DFT results

Task: estimate the r2SCAN meta-GGA result for an O atom (bonded to 3 In and 1 Zn; to 2 In and 1 Zn without the defect; 3.29 Å from the defect) at an O vacancy holding one H (charge -1; as H on metal; the missing O was bonded to 2 In and 1 Zn; nearest metals In at 1.9 Å, Zn at 2.2 Å, In at 2.2 Å, Ga at 3.3 Å and Ga at 3.6 Å) in a-InGaZnO₄ (remark: not checked against measurements; a learned potential made the glass; it may ionize in a larger cell; metals trap two of the electrons, and in HSE06 such forms are almost never as stable as charge +1; includes a lasting rearrangement of the glass; without the cell's charged background, about 0.2 eV higher per unit of positive charge; with the core hole its sign may differ).
Answer: initial-state O 1s binding-energy shift (relative to its element's mean in the defect-free film) 0.06 eV and initial-state O 1s binding-energy shift (relative to the same atom without the defect) 0.32 eV